Simulation summary

When La₂PdCu₆Al₃ in P2/m is calculated with r2SCAN, the average Bader charge of La is 1.46 e, the average Bader charge of Pd is -1.01 e, the average Bader charge of Cu is -0.72 e and the average Bader charge of Al is 0.81 e.
When YPaS₄ in C2/m is calculated with r2SCAN+rVV10, the in-plane conduction-band effective mass is 3.5 mₑ, the electron DOS effective mass is 9.0 mₑ, the N_C (300 K) is 6.8e+20 per cm³, the ΔE to next CB is 0.00 eV, the m_h is 0.89 mₑ and the in-plane hole effective mass m*_h,∥ is 0.79 mₑ.
When La₃Ni₈Rh in R3̄m is calculated with r2SCAN, the Fermi-level DOS projected onto La 5d orbitals (per eV per La atom) is 0.30, the Fermi-level DOS projected onto La 4f orbitals (per eV per La atom) is 0.039, the Fermi-level DOS projected onto Ni 3d orbitals (per eV per Ni atom) is 0.56 and the Fermi-level DOS projected onto Rh 4d orbitals (per eV per Rh atom) is 0.32.
We ran r2SCAN on MgZr5In3 in P63/mcm and found that its N(E_F) is 0.74 per eV per atom.
When K3Mn2O8 in C2/m is calculated with r2SCAN+U, the V_zz(Mn) is 5.35 ×10²¹ V/m², the Mn-site field-gradient asymmetry parameter is 0.11, the unsigned quadrupole coupling constant (QCC) of Mn is 42.7 MHz and the frequency of the uppermost Mn NQR line is 12.8 MHz.
When HfZrNi4Ga2 in P-6m2 is calculated with r2SCAN, the theoretical E_g is 0.00 eV.
When Th₄BTe₂Se in P2/m is calculated with r2SCAN+rVV10, the average volume per atom is 27.9 A^3/atom.
We ran r2SCAN+rVV10 on Cs₂TeO₃ (cesium tellurite) in P321 and found that its average volume per atom is 25.6 A^3/atom.
When Al₂SiO₅ in Pm is calculated with r2SCAN, the hole effective mass along the b axis is 4.5 mₑ.
We ran r2SCAN on SrLa₂Co in R3̄m and found that its average volume per atom is 37.2 A^3/atom.
We ran r2SCAN on ZrIn in P4/mmm and found that its unscreened free-electron (Drude) plasma energy is 5.05 eV, its minimum unscreened ħω_p over polarizations is 4.11 eV, its first (lowest) plasmon energy is 14.33 eV, its α_s (opaque sample) is 48 %, its luminous transmittance of a 10 nm thick film is 30 % and its width of the energy range where the principal components of Re ε differ in sign is 0.00 eV.
When Sr8Cu3In4N5 in Immm is calculated with r2SCAN, the width of the energy range where the principal components of Re ε differ in sign is 0.68 eV and the interband ε_2 averaged over 800–2500 nm is 4.2.